Simulation summary

At the DFT-PBEsol level, the (110) surface of V [Im-3m] (10.5 Å film) shows an E_surf of 2.69 J m⁻². Measurements on V (bcc, Im-3m) find a mean surface energy of 2.5 J/m².

According to PBE+D3, the (100) surface of Al3P2As [Imm2] (3.9 Å film) (remark: doubtful: it includes the strain energy of another functional's geometry) has an E_surf of 0.83 J m⁻².

At the PW91 level, Bi2MgNi2Ti(11-20) [R3m] (slab thickness = 4.3 Å) (remark: doubtful: it includes the strain energy of another functional's geometry) shows an E_surf of 0.90 J m⁻².

At the EAM (force field) level, AlFeMo(1 0 0) [I4mm] (slab thickness = 4.2 Å) shows an E_surf of 1.74 J m⁻².